Formula & Symmetry & Functional & Modulus of rigidity (G) [GPa] & Elastic modulus (E) [GPa] \\
\hline
Cu$_{8}$Ge$_{3}$ & C2/m, no. 12 & r2SCAN+rVV10 & 45 & 121 \\